DFT (PBEsol) predicts that ZnPd<sub>5</sub> in C2/m has a mean distance from the Zn site to its 12 nearest neighbours of 2.724 Å.